Simulation summary

compound; space group; case; theory; remark; surface energy per unit area [J/m2]; observed
ordered GeS0.75Se1.25; C2, No. 5; (100) surface, 5.1 Å thin film; PBEsol; doubtful: it includes the strain energy of another functional's geometry; 0.18; -
CoNiTe4; P-3m1, No. 164; (10-10) surface, 13.3 Å thin film; LDA; doubtful: it includes the strain energy of another functional's geometry; 0.77; -
Fe3Sn; P6_3/mmc, No. 194; (0001) surface, 8.5 Å thin film; r²SCAN; doubtful: it includes the strain energy of another functional's geometry; 1.41; -
IrRh2Sn; I4/mmm, No. 139; (100) surface, 7.9 Å thin film; PET-MAD-S 1.6 (machine-learned potential); -; 1.87; -
Sn2CGe; R3m, No. 160; (11-20) surface, 7.8 Å thin film; revPBE; doubtful: it includes the strain energy of another functional's geometry; 0.38; -
TiO2; P3_121, No. 152; (10-11) surface, 7.8 Å thin film; r²SCAN; doubtful: it includes the strain energy of another functional's geometry; 0.30; TiO2 (rutile, P42/mnm): mean surface energy 2.2 J/m² (surface enthalpy)
ordered Zr0.5Ti0.5O2; P2/c, No. 13; (001) surface, 7.6 Å thin film; rigid-ion Morse (force field); -; 1.44; -
HfSnO4; Cmmm, No. 65; (100) surface, 6.7 Å thin film; LDA; -; 1.09; -
wurtzite AlAs; P63mc; (11-20) surface, 4.0 Å film; MS2; doubtful: it includes the strain energy of another functional's geometry; 0.70; -
rutile VO2; P42/mnm; (100) surface, 6.8 Å film; LDA; doubtful: it includes the strain energy of another functional's geometry; 1.20; -
YScN2; P4/mmm; (110) surface, 11.8 Å film; LDA; doubtful: it includes the strain energy of another functional's geometry; 1.21; -
bcc K; -; (111) surface, 7.5 Å thin film; SevenNet-l3i5 (machine-learned potential); -; 0.00; K (Im-3m): mean surface energy 0.12 J/m²